At the r2SCAN+rVV10 with HSE06 band edges level, a vacancy on the selenium sublattice in orthorhombic LiInSe2 (4a site (0.08, 0.63, 0.38), most favorable growth conditions for the defect) shows a formation energy E_f of the defect with charge +2 for a Fermi level at the top of the valence band of -0.70 eV, a formation energy E_f of the defect with charge +1 for a Fermi level at the top of the valence band of 0.51 eV, a formation energy E_f of the defect with charge 0 for a Fermi level at the top of the valence band of 1.12 eV, a formation energy E_f of the defect with charge -1 for a Fermi level at the top of the valence band of 3.58 eV and a formation energy E_f of the defect with charge -2 for a Fermi level at the top of the valence band of 6.23 eV. According to r2SCAN+rVV10 with HSE06 band edges, N on Se's site in Zr2SeS3 (C2/m) (in the growth that favours it most) has a formation energy (EF = Eg/2) of 1.10 eV. At the r²SCAN level, the (11-20) surface of ZnO (P63mc) (ending in ZnO over ZnO, from the bulk band edges) shows a valence band maximum below the vacuum level of 6.12 eV. As measured, ZnO (zincite, P63mc) has an ionisation energy of 7.8 eV (film, nanostructure, nanocrystalline coating, surface not cleaned in vacuum, XPS valence band edge). According to r2SCAN+rVV10 with HSE06 band edges, zirconium incorporated on the yttrium sublattice in Y2TeSe2 (Immm) (remark: further charges may be stable) has an emission linewidth at room temperature for hole capture by the 0 charge state of 0.30 eV. According to r2SCAN+rVV10, Y(SeH)Se (Pmn21) has a theoretical VBM–CBM gap of 1.94 eV. At the r2SCAN with HSE06 band edges level, P on N's site in MoN2 (P63/mmc) (in equilibrium with the phases into which the crystal would decompose) shows a formation energy (EF = Eg/2) of 2.76 eV. At the r²SCAN level, a neutral vacancy on the aluminum sublattice in lanthanum aluminum germanide LaAlGe (I41md) (Al-rich conditions) shows a formation energy before relaxation of 0.71 eV. According to r²SCAN, a (001)-oriented surface of magnesium indium nitride Mg4In2N (I41/amd) (top layer In, then Mg) has a mean tensile surface stress (τ11 + τ22)/2 of 1.7 N/m. At the r²SCAN level, a dilute solid solution of gallium in lutetium platinum silicide LuPt2Si (Pnma) (remark: it replaces Si) shows a solution energy E_sol at solute saturation of -0.01 eV and a volume change of the host lattice of 3.1 Å³ per solute atom. At the r2SCAN+rVV10 with HSE06 band edges level, zirconium incorporated on the lanthanum sublattice in lanthanum bismuth telluride LaBi3Te6 (P21/m) shows a transition level ε(+1/0) measured from the VBM of 0.89 eV and a transition level ε(+1/0) measured down from the CBM of 0.24 eV. According to r2SCAN+U, a (100)-oriented surface of cobalt fluoride CoF2 (P42/mnm) (top layer F, then Co) has a displacement of surface fluorine atoms away from the middle of the slab of 0.10 angstrom. According to r2SCAN+rVV10 with HSE06 band edges, a vacancy on the bismuth sublattice in Bi3SbTe6 (R-3m) has a transition level ε(+1/-3) measured from the VBM of 0.18 eV and a transition level ε(+1/-3) measured down from the CBM of 0.54 eV. According to r2SCAN+rVV10, a (011)-oriented surface of erbium cobalt bromide Er6CoBr10 (P-1) (top layer Br, then Br (out of ErBr), Br, Er (out of ErBr), Er and ErBr) has a displacement of surface bromine atoms away from the middle of the slab of 0.04 angstrom. According to r2SCAN+rVV10, the indium protactinium iodide InPaI6 (C2/m) has an exfoliation energy of 11.8 meV/Å², an energy cost per atom of exfoliating a layer of 86 meV per atom and a monolayer IP of 5.84 eV. According to r²SCAN, the La2SiO5(10-2) surface (P21/c) (top layer O, then O and O) has a displacement of surface oxygen atoms away from the middle of the slab of -0.09 angstrom. According to r²SCAN, a dilute solid solution of copper in Mn-Pd compound Mn11Pd21 (P4/mmm) (remark: it replaces Pd) has a solution energy E_sol at solute saturation of -0.26 eV and a volume change of the host lattice of -3.4 Å³ per solute atom. According to r²SCAN, the Gd2Zn(SO4)2(TeO3)2(011) surface (P-1) (top layer O, then half a layer of S2O2, O, O and Gd) has a displacement of surface oxygen atoms away from the middle of the slab of -0.17 angstrom. According to r2SCAN with HSE06 band edges, fluorine incorporated on the oxygen sublattice in CsTa3O6(SeO3)2 (P-3m1) (most favourable growth environment for this defect, position 6i, (x, y, z) = (0.17, 0.83, 0.39)) has a formation energy (EF = Eg/2) of -0.28 eV. At the HSE06 level, iron hopping between interstitial positions in ordered crystalline InGaZnO4 (P2/m) (q = +2, unpaired electrons: 4) shows a migration energy barrier along the [0 1 0] direction of 0.39 eV. According to r²SCAN, a neutral vacancy on the scandium sublattice in scandium zirconium selenide ScZr4Se8 (R-3m) (Sc-rich conditions) has a formation energy before relaxation of 2.87 eV and a total moment difference (final − initial) of 0.0 μB. According to HSE06, copper incorporated on the zinc sublattice in ZnSeO3 (Pnma) has a transition level ε(+1/0) measured from the VBM of 0.04 eV, a transition level ε(+1/0) measured down from the CBM of 5.13 eV, a transition level ε(0/-1) measured from the VBM of 2.84 eV and a transition level ε(0/-1) measured down from the CBM of 2.34 eV. At the r2SCAN+rVV10 level, the (20-1) surface of MnTa2Se6 (C2/m) (ending in Se over 2 Se) shows a displacement of surface selenium atoms away from the middle of the slab of 0.00 angstrom. According to r2SCAN with HSE06 band edges, a vacancy on the arsenic sublattice in YZnAsO (P4/nmm) (remark: further charges may be stable) has a transition level ε(+1/-1) measured from the VBM of 1.10 eV, a transition level ε(+1/-1) measured down from the CBM of 0.69 eV, a transition level ε(-1/-2) measured from the VBM of 1.27 eV, a transition level ε(-1/-2) measured down from the CBM of 0.52 eV, a transition level ε(-2/-3) measured from the VBM of 1.40 eV and a transition level ε(-2/-3) measured down from the CBM of 0.39 eV. According to HSE06, nitrogen incorporated on the oxygen sublattice in ordered Hf0.5Zr0.5O2 (Cmmm) (on the 4g position, fractional coordinates 0.3, 0, 0) has a ZPL (e⁻ capture at q = 0) of 3.49 eV, a structural relaxation energy after a defect of charge 0 captures an electron of 1.32 eV, a mean phonon energy Eph for capture of an electron by the 0 charge state of 54 meV, a S (Huang–Rhys, lower bound) for e⁻ capture at q = 0 of 24.5, a classical barrier for nonradiative electron capture in the 0 charge state of 0.88 eV and a luminescence band maximum for radiative capture of an electron by the defect with charge 0 of 2.16 eV. At the r2SCAN with HSE06 band edges level, gallium incorporated on the germanium sublattice in Ge(SeO3)2 (P21/c) (optimal growth conditions for forming the defect) shows a formation energy E_f of the defect with charge +2 for a Fermi level at the top of the valence band of 0.89 eV, a formation energy E_f of the defect with charge 0 for a Fermi level at the top of the valence band of 1.40 eV and a formation energy E_f of the defect with charge -1 for a Fermi level at the top of the valence band of 2.77 eV. According to HSE06, the complex formed by titanium incorporated on the hafnium sublattice and lithium at an interstitial site in monoclinic HfO2 (P21/c) has a complex binding energy for (Ti_Hf–Li_i)•• from Ti_Hf• + Li_i• (energy released on pairing) of 0.34 eV, a complex binding energy for (Ti_Hf–Li_i)• from Ti_Hf× + Li_i• (energy released on pairing) of 0.40 eV, a complex binding energy for (Ti_Hf–Li_i)× from Ti_Hf′ + Li_i• (energy released on pairing) of 0.78 eV and a complex binding energy for (Ti_Hf–Li_i)′ from Ti_Hf′′ + Li_i• (energy released on pairing) of 1.20 eV. At the r2SCAN+rVV10 with HSE06 band edges level, a vacancy on the tin sublattice in chalcopyrite CdSnAs2 (I-42d) (optimal growth conditions for forming the defect) shows a formation energy (EF = Eg/2) of 1.61 eV. At the r2SCAN with HSE06 band edges level, F on O's site in BaAg2MgV2O8 (P-3) (site 2d at 1/3 2/3 0.98, in equilibrium with the phases into which the crystal would decompose) (remark: further charges may be stable) shows a formation energy (EF = Eg/2) of 1.39 eV. At the r²SCAN level, a (001)-oriented surface of Pu-Pt compound PuPt (Cmcm) (top layer PuPt, then PuPt) shows a work function of 3.26 eV. According to r²SCAN, a (10-10)-oriented surface of zirconium lead antimonide Zr5Pb3Sb (P63/mcm) (top layer Zr, then Zr and Pb) has a work function of 3.76 eV. According to HSE06, the complex formed by strontium incorporated on the lanthanum sublattice and yttrium incorporated on the lanthanum sublattice in hexagonal La2O3 (remark: the host may rearrange around Sr_La–Y_La(+1)) has a net magnetic moment of the defect with charge +1 of 2 μB. At the r²SCAN level, the (001) surface of NbPd6Au (P4/mmm) (ending in PdAu over 2 Pd) shows a work function of 5.31 eV.